compound & space group & system & method & remark & workfunction [eV] \\
\hline
Bi1 Cu3 Sn2 & P6₃/mmc & (101̄0) surface plane, 3.6 Å slab & r2SCAN+SOC & doubtful: the k-mesh, or the interpolation on it, may be too coarse & 4.39 \\
Cr1 Cu3 Pd3 & P6₃/m & (0001) surface plane, 4.4 Å slab & DFT (PBEsol) & not the ground state & 5.02 \\
ScHfRhZn & P4mm & (110) surface, 9.1 Å film & DFT (PBEsol) & - & 3.93 \\
Cu1 Ga1 Y4 Zn2 & R3̄m & (112̄0) surface plane, 7.4 Å slab & DFT-LDA & - & 3.81 \\
Cr2 Rh3 Zn1 & P4/mmm & (101) surface plane, 11.3 Å slab & vdW-DF-C09 & doubtful & 4.26 \\
Y5Ir2 & C2/c & (001) surface, 3.5 Å film & hybrid DFT (HSE06) & - & 2.64 \\
Fe1 Ge3 La1 & I4mm & (100) surface plane, 8.6 Å slab & DFT (r2SCAN) & doubtful & 3.81 \\
Co1 Ir2 & - & (110) film, slab thickness ca. 9 Å, Miller indices {100} referred to the underlying cubic lattice & hybrid DFT (HSE06) & doubtful & 4.98 \\
O4 Sc4 Se4 Ti1 & C2/m & (100) surface plane, 13.1 Å slab & AM05 & - & 3.81 \\
As5 Hf1 La4 & I4 & (110) surface plane, 13.3 Å slab & MS1 & - & 2.60 \\
Mg4HfAg5 & P4/mmm & (101) surface, 12.5 Å film & r2SCAN+SOC & - & 3.86 \\
Ir3 Ti4 & - & (10-10) film, film thickness ~13 Å & DFT (r2SCAN) & - & 3.80 \\
In1 Sn3 & - & (0001) film, thickness of about 11 Å, with substitution of the outermost In by Al & DFT (r2SCAN) & - & 4.23 \\
Y2CoAl & P4/mmm & (110) surface, 9.6 Å film & WC & doubtful & 2.97 \\
Ir1 Mg1 Ni1 Sc1 & F4̄3m & (110) surface plane, 11.0 Å slab & DFT (r2SCAN) & - & 3.97 \\
MgAu2Ga & P63/mmc & (10-10) surface, 11.4 Å film & r2SCAN+SOC & - & 4.22 \\
Al1 Co3 Si5 & C2/c & (110) surface plane, 9.7 Å slab & DFT (r2SCAN) & - & 4.73 \\
LaCuNiGe2 & P4/nmm & (100) surface, 6.3 Å film & r2SCAN+rVV10 & - & 3.93 \\
C3 Ti2 Zr2 & C2/m & (001) surface plane, 10.5 Å slab & r2SCAN+rVV10 & - & 3.48 \\
Y3NiIn2Ga3 & P-62m & (10-10) surface, 18.4 Å film & HISS & - & 3.66 \\
Sc5Co2 & C2/c & (001) surface, 15.8 Å film & hybrid DFT (HSE06) & - & 3.27 \\
Mo1 Nb1 W2 & - & (010) film, about 9 Å thick, orientation given in the ordered crystal's axes, with tantalum in place of the outermost molybdenum & hybrid DFT (HSE06) & - & 4.80 \\
Au4 Bi1 Pd4 & - & (100) film, about 9 Å thick, orientation given in the ordered crystal's axes, with cadmium in place of the outermost gold & hybrid DFT (HSE06) & - & 4.35 \\
Bi4 Ge1 Sn1 Te8 & - & Pb_Bi center (site 2 of 2) in a sheet, 1 in every 8 substituted & hybrid DFT (HSE06) & - & 5.36 \\
C2 Co1 Sc1 & - & (100) film, thickness of about 12 Å, with substitution of the outermost Co by Ni & HISS & - & 3.49 \\
Al1 Si2 Zr2 & Immm & (100) surface plane, 3.9 Å slab & DFT-LDA & - & 4.65 \\
BaPtPdAl2 & Cmme & (110) surface, 4.5 Å film & hybrid DFT (HSE06) & - & 2.44 \\
Ca1 Ni1 P2 Pd1 & - & (100) film, thickness of about 8 Å, with substitution of the outermost Ca by Sr & DFT (PBEsol) & - & 3.55 \\
Ru2 V1 Zn1 & Fm3̄m & (110) surface plane, 8.4 Å slab & r2SCAN+SOC & - & 4.77 \\
Ag1 Pt1 & Pmmn & (010) surface plane, 11.8 Å slab & DFT (r2SCAN) & doubtful: the cells may differ in a second way, such as a distortion that only some of them made, so their differences needn't come from the stated change & 4.93 \\
Ba1 Ca1 & P4/nmm & (100) surface plane, 7.0 Å slab & hybrid DFT (HSE06) & - & 2.55 \\
Co4 Fe5 Ni1 & P4/m & (110) surface plane, 8.8 Å slab & DFT (r2SCAN) & - & 4.15 \\